Ca2Pt7CuP3 in I-4m2 was studied in DFT (r2SCAN), where its E_form equals -0.85 eV per atom.
Within DFT (r2SCAN), Mg8ZnIn2 in Immm, no. 71 is found to have an E_form of -0.07 eV per atom.
Ca2SeS in P4/mmm, no. 123 was studied in DFT (r2SCAN), where its E_form equals -2.38 eV per atom.
Mn2Ir5SiB2 in P4/mbm was studied in DFT (r2SCAN), where its E_form equals -0.55 eV per atom.